HfZrO₄ (space group No. 2), Mn interstitial defect (Mnᵢ), ordered alloy by HSE06 → r_min(Mn–O), charge state q = +4 1.81 angstrom, r_min(Mn–O), charge state q = +3 1.84 angstrom, r_min(Mn–O), charge state q = +2 1.89 angstrom, r_min(Mn–O), charge state q = +1 2.03 angstrom, r_min(Mn–O), charge state q = 0 2.03 angstrom, r_min(Mn–O), charge state q = -1 2.04 angstrom